Simulation summary

low-density a-InGaZnO4 (ρ = 5.24 g/cm³), Zn atom (bonded to 4 O; 2.47 Å from the defect) at interstitial H (charge +1; as a hydroxyl; nearest metals Zn at 2.5 Å, Zn at 2.6 Å, Zn at 2.6 Å, In at 2.7 Å and In at 3.2 Å); LAK on r2SCAN geometries (remark: such values missed their lab check; a learned potential made the glass; includes a lasting rearrangement of the glass); ⁶⁷Zn quadrupolar coupling constant C_Q 18.6 MHz